Computed values

1. β-LiPb (Pm-3m): PET-OMAD-S (machine-learned potential) shear modulus (Hill average) 12.98 GPa, Young's modulus (Hill average) 34.50 GPa, elastic constant C11 50.35 GPa, elastic constant C12 25.33 GPa, elastic constant C44 13.30 GPa, Poisson's ratio (Hill average) 0.329
2. InGdN2 (R-3m, no. 166), biaxially strained by +2% in the (0001) plane: PBE net moment 1.8 μB per atom
3. Be2YN2Cl (P-6m2): PBE (remark: doubtful) hole mass (harmonic mean over directions) 1.220 m_e
4. HfFe2SrO6 (R3, no. 146), biaxially strained by +1% in the (0001) plane: r²SCAN volume 12 Å³ per atom
5. alpha-Co (P63/mmc, no. 194), biaxially strained by -1% in the (0001) plane: PBE net moment 1.6 μB per atom [expt.: unstrained Co (P63/mmc): saturation moment per atom 1.7 μB (0 K)]
6. CrFe3 (C2/m): PBE energy of formation 0.1 eV per atom
7. GeSi7 (Pm), +1.5% shear strain between [010] and [100]: PBE0@PBE calculated band gap 1.5 eV
8. TiMo3Fe8 (P3m1), -0.5% uniaxial strain along [0001]: LDA density of states within about 0.4 eV of the Fermi level 1.373 states/eV per atom, energy relative to the unstrained cell 0.272 meV/atom, uniaxial stress, positive in tension -1.926 GPa